We ran r²SCAN on the (100) surface of LaPtGa₆ (P4/mmm) and found that its γ_surf is 0.97 J/m^2.
When the (201) surface of LiBa₃Cu₂Se₃F₃ (Pmmn) is calculated with r²SCAN, the γ_surf is 0.49 J/m^2.
We ran r²SCAN+rVV10 on the (010) surface of Rb₂MoS₄ (rubidium tetrathiomolybdate) (Pnma) and found that its γ_surf is 0.26 J/m^2.
When the (10-12) surface of Zr₄Mn₃Fe₃CoRu (P3m1) is calculated with r²SCAN, the γ_surf is 2.25 J/m^2.
When the (012) surface of EuICl (Pmmn) is calculated with r²SCAN+rVV10 (remark: perhaps lowered by a distortion), the γ_surf is 0.01 J/m^2.
We ran r²SCAN on the (101) surface of SrMg2AlN3 (Pnnm) and found that its γ_surf is 1.04 J/m^2.
We ran r²SCAN on the (110) surface of ScNi3 (P41212) and found that its γ_surf is 2.03 J/m^2.
When the (111) surface of Y₂AgGa (Fm-3m) is calculated with r²SCAN, the γ_surf is 1.18 J/m^2.
When the (0001) surface of Cs₃BC₇ (R-3m) is calculated with r²SCAN+rVV10, the γ_surf is 0.12 J/m^2.
We ran r²SCAN on the (001) surface of HfZrO₄ (HZO) (P-4m2) and found that its γ_surf is 1.41 J/m^2.
When the (100) surface of Ag₃SBr (silver sulfide bromide) (Cmcm) is calculated with r²SCAN, the γ_surf is 0.12 J/m^2.
When the (010) surface of Ca3Hf2O7 (Cmc21) is calculated with r²SCAN, the γ_surf is 1.28 J/m^2.
When the (116) surface of LiIr₄Al₃ (I4/mmm) is calculated with r²SCAN+rVV10, the γ_surf is 2.89 J/m^2.
We ran r²SCAN on the (110) surface of ZnGeO₃ (zinc metagermanate) (C2/c) and found that its γ_surf is 0.84 J/m^2.
We ran r²SCAN on the (001) surface of Sr7ZnIr16O48 (Cm) and found that its γ_surf is 0.64 J/m^2.
We ran r²SCAN on the (111) surface of PdPt₅ (Cmmm) and found that its γ_surf is 1.90 J/m^2.
We ran r²SCAN on the (001) surface of AgCo3O6 (Cmcm) and found that its γ_surf is 0.44 J/m^2.
When the (100) surface of NaCaBiMoO₆ (P2₁) is calculated with r²SCAN (remark: perhaps lowered by a distortion), the γ_surf is 0.60 J/m^2.
When the (102) surface of Cs₂CrO₄ (caesium chromate) (Pnma) (non-spin-polarized) is calculated with r²SCAN, the γ_surf is 0.23 J/m^2.
We ran r²SCAN on the (001) surface of Cs₂Na₂SnSi₁₁As₁₀P₂ (Pm) and found that its γ_surf is 0.26 J/m^2.
When the (111) surface of pyrochlore lanthanum hafnium oxide is calculated with r²SCAN (remark: may be polar), the γ_surf is 1.56 J/m^2.
We ran r²SCAN+rVV10 on the (101) surface of RhCuZn2Sb2 (I-42d) and found that its γ_surf is 1.14 J/m^2.
We ran PBEsol on the (101) surface of TiB₂ (titanium diboride) (I4₁/amd) and found that its γ_surf is 4.14 J/m^2.
When the (11-23) surface of PdGa₅Al₃O₁₄ (R3) is calculated with r²SCAN, the γ_surf is 1.34 J/m^2.